Calculated properties

- PbCsI2Br perovskite in P4/mmm: LDA (remark: doubtful: it includes the strain energy of another functional's geometry) energy relative to the composition-weighted average of CsPbBr3 and CsPbI3 in their Pm-3m forms 1.994 meV/atom
- PbCsIBr2 in P4/mmm: LDA (remark: doubtful: it includes the strain energy of another functional's geometry) energy relative to the composition-weighted average of CsPbBr3 and CsPbI3 in their Pm-3m forms 3.715 meV/atom